First-principles data

formula, space group, case, method, remark, result
wurtzite GaN, P63mc, "Ge on Ga's site next to interstitial H, charge 0, Cs symmetry, local vibrational mode: the 2nd highest of 3", HSE06 at r²SCAN's lattice, -, harmonic frequency 1401 cm⁻¹
zinc-blende SiGe, F-43m, "N on Si's site, an ordered alloy, charge +1, Td symmetry, local vibrational mode: the only one, 3-fold degenerate", HSE06 at r²SCAN's lattice, -, "ω_harm (64-site cell, 1 k-point) 433 cm⁻¹"
otherwise H-terminated Si(001)-2×1, -, "loss peak (mostly the Ge-H stretch of GeH bonded to three Si) in the infrared difference spectrum (after less before, reacting groups only, field normal to the surface, 20 cm-1 line width) of the step I* + H* → HI(g) (at facing atoms of two dimer rows (Si-I and Ge-H)), 2.4 nm² cell", r²SCAN+rVV10, the product may have lower forms, harmonic vibrational frequency 2085 cm⁻¹
wurtzite beryllium oxide, -, "interstitial hydrogen atom, charge +1, C3v symmetry, local vibrational mode: the only one, mainly a stretch of O-H", RPBE at r²SCAN's lattice, -, harmonic frequency 3769 cm⁻¹
beta-gallium(III) oxide, C2/m, "interstitial hydrogen atom neighboring an interstitial hydrogen atom, charge 0, Cs symmetry, local vibrational mode: the 2nd highest of 4, mainly a rattling of the whole H2 molecule", DFT (r2SCAN), the structure may be metastable in r2SCAN, harmonic frequency 1142 cm⁻¹; wavenumber ν̃ in the harmonic approximation for ²H on both H sites of the defect 834 cm⁻¹
α-quartz silica, P3₂21, "interstitial hydrogen atom neighboring zirconium substituting for silicon, charge -1, C1 symmetry, local vibrational mode: the 3rd highest of 4, in a phonon gap", PBEsol at r²SCAN's lattice, "its lab check passed, but had no case like this", "ω_harm (72-site cell, 1 k-point) 951 cm⁻¹"
4H-silicon carbide, -, "interstitial nitrogen atom neighboring a carbon interstitial, 4H polytype, charge +1, Cs symmetry, local vibrational mode: the 5th highest of 5, in a phonon gap", DFT (r2SCAN), "its lab check passed, but had no case like this", harmonic frequency 653 cm⁻¹; harmonic LVM frequency (defect nitrogen as ¹⁵N instead of ¹⁴N) 645 cm⁻¹; mode wavenumber in the harmonic approximation when one Si near the defect is ³⁰Si rather than ²⁸Si 649 cm⁻¹
β-Si3N4(0001) with 6.0 NH2 and 6.0 NH per nm², -, "band of the bend of NH bonded to two Si (mixed with the antisymmetric Si-N stretch of NH bonded to two Si; one mode per cell) at the reacting site after the step N-H* + Hf(NMe2)4 → N-Hf(NMe2)3* + HNMe2, 1.5 nm² cell", r²SCAN+rVV10, such values missed their lab check in r2SCAN+rVV10; the product may have lower forms, harmonic vibrational frequency 1155 cm⁻¹; harmonic vibrational frequency upon H-to-D isotopic substitution 1044 cm⁻¹
rock-salt magnesium oxide, -, "sodium substituting for magnesium neighboring nitrogen substituting for oxygen, charge +3, C1 symmetry, local vibrational mode: the 3rd highest of 3, mainly a stretch of Mg-N", PBEsol at r²SCAN's lattice, "its lab check passed, but had no case like this; may lie within the host's longitudinal optical band", harmonic frequency 716 cm⁻¹
wurtzite zinc oxide, P6₃mc, "interstitial hydrogen atom neighboring an oxygen vacancy defect, charge +1, C3v symmetry, local vibrational mode: the 2nd highest of 2", DFT (r2SCAN), the H fills the vacancy, "harmonic frequency 707 cm⁻¹; ω_harm (72-site cell, 1 k-point) 712 cm⁻¹"
"hydroxylated monoclinic HfO2(-111), with 2.3 terminal OH and 2.3 bridging OH per nm²", -, "band of the rock of CH3 bonded to N (the highest in wavenumber of 3 such; one mode per cell) at the reacting site after the step O-H* + SiMe2(NMe2)2 → O-SiMe2(NMe2)* + HNMe2, 1.3 nm² cell", rev-vdW-DF2, such values missed their lab check in r2SCAN+rVV10; the product may have lower forms, harmonic vibrational frequency 1203 cm⁻¹
hydroxylated α-Al₂O₃(0001) (15.3 bridging OH/nm²), -, "band of the rock of CH3 bonded to N (mixed with the bend of OH bonded to two Al; the 2nd highest in wavenumber of 3 such; 2 modes per cell) at the reacting site after the step O-H* + SiMe2(NMe2)2 → O-SiMe2(NMe2)* + HNMe2, 1.4 nm² cell", DFT (PBEsol), such values missed their lab check in r2SCAN+rVV10; the product may have lower forms, intensity-weighted band centre (harmonic) 1156 cm⁻¹
hydroxylated (111) surface of bixbyite In₂O₃ with a bridging OH density of 3.4 nm⁻², -, "band of the antisymmetric Hf-Cl stretch of Cl bonded to Hf (mixed with the skeletal bend at In bonded to six O; antisymmetric In-O stretch of OH bonded to three In; the lower in wavenumber of 2 such; one mode per cell) at the reacting site after the step O-H* + HfCl4 → O-HfCl3* + HCl, 1.8 nm² cell", DFT (PBEsol), "such values missed their lab check in r2SCAN+rVV10; the product may have lower forms; less sure, as it couples to atoms that were held", harmonic vibrational frequency 293 cm⁻¹
carbon, Fd3̄m, "interstitial hydrogen atom neighboring a carbon interstitial, charge -1, Cs symmetry, local vibrational mode: the 7th highest of 7 found about its light atoms, mostly of atoms other than the defect's H and C", DFT (r2SCAN), -, harmonic frequency 1395 cm⁻¹
"AlN(10-10), with one F on each top Al and one H on each top N", -, "band of the Al-F stretch of F bonded to Al (one mode per cell), 0.9 nm² cell", rev-vdW-DF2, -, harmonic vibrational frequency 814 cm⁻¹
gaseous ScCl2Br, -, name: bromodichloroscandium, ωB97X-D3(BJ), -, harmonic frequency 1 of 6 (lowest to highest) 68 cm⁻¹; harmonic frequency 2 of 6 (lowest to highest) 79 cm⁻¹; harmonic frequency 3 of 6 (lowest to highest) 88 cm⁻¹; harmonic frequency 4 of 6 (lowest to highest) 299 cm⁻¹; harmonic frequency 5 of 6 (lowest to highest) 454 cm⁻¹; harmonic frequency 6 of 6 (lowest to highest) 493 cm⁻¹
bare (0001)-oriented Ru, -, "band of the antisymmetric Ru-O stretch of O bonded to three Ru (2 modes per cell) at the reacting site after the step MoO2Cl2 → MoOCl2* + O*, 1.0 nm² cell", r²SCAN+rVV10, such values missed their lab check in r2SCAN+rVV10; the product may have lower forms, intensity-weighted band centre (harmonic) 437 cm⁻¹
bare (110)-oriented Mo, -, "band of the wag of CH2 bonded to C and S (mixed with the rock of CH3 bonded to C; one mode per cell) at the reacting site after the step EtSH → SEt* + H* (EtSH dissociates at a bond to H), 1.1 nm² cell", rev-vdW-DF2, such values missed their lab check in r2SCAN+rVV10; the product may have lower forms, harmonic vibrational frequency 1198 cm⁻¹
HZO, Pc, "zirconium vacancy defect neighboring silicon substituting for hafnium, polar orthorhombic phase, Hf and Zr in alternate (001) planes, charge -4, C1 symmetry, local vibrational mode: the highest of 4, mainly a stretch of O-Si", RPBE at r²SCAN's lattice, "its lab check passed, but had no case like this", harmonic frequency 1034 cm⁻¹
gaseous Mo(OH)⁺, -, "quintet, cation of: hydroxomolybdenum", ωB97X-D3(BJ), -, harmonic frequency 1 of 3 (lowest to highest) 577 cm⁻¹; harmonic frequency 2 of 3 (lowest to highest) 775 cm⁻¹; harmonic frequency 3 of 3 (lowest to highest) 3844 cm⁻¹
gaseous HfH2⁻, -, "doublet, anion of: hafnium dihydride", ωB97X-D3(BJ), -, harmonic frequency 1 of 3 (lowest to highest) 340 cm⁻¹; harmonic frequency 2 of 3 (lowest to highest) 1333 cm⁻¹; harmonic frequency 3 of 3 (lowest to highest) 1448 cm⁻¹
H-terminated Ge(001)-(2×1), -, "band of the bend of GeH bonded to two Ge (mixed with the bend of H bonded to two Ge; the lower in wavenumber of 2 such; one mode per cell) at the reacting site after the step H* + H* → H2(g) (with both atoms from the first of two neighbouring top atoms that aren't dimerised (GeH-H and GeH-H); each site atom also has an outer H), 2.6 nm² cell", r²SCAN+rVV10, the product may have lower forms, harmonic vibrational frequency 361 cm⁻¹; harmonic vibrational frequency upon H-to-D isotopic substitution 257 cm⁻¹
monoclinic ZrO2, P21/c, "interstitial C, charge +2, C1 symmetry, local vibrational mode: the 2nd highest of 3, an asymmetric O-C-O stretch", HSE06 at r²SCAN's lattice, "its lab check passed, but had no case like this", harmonic frequency 1241 cm⁻¹
gaseous SOBr⁻, -, "triplet, anion of: bromooxosulfur", ωB97X-D3(BJ), a ground state's spin is unsure, harmonic frequency 1 of 4 (lowest to highest) 70 cm⁻¹; harmonic frequency 2 of 4 (lowest to highest) 70 cm⁻¹; harmonic frequency 3 of 4 (lowest to highest) 106 cm⁻¹; harmonic frequency 4 of 4 (lowest to highest) 1155 cm⁻¹